DFT results

We ran r2SCAN on monoclinic Ge1 Li2 O4 Zn1 (Pc) and found that its crystallographic density Dx is 4.16 g/cm³, its energy above the convex hull of competing phases is -35 meV/atom and its E_coh is 4.53 eV per atom.